Simulation summary

- RuSi₄P₄ (P1, #1): r2SCAN magnetic moment 0.0 μB per atom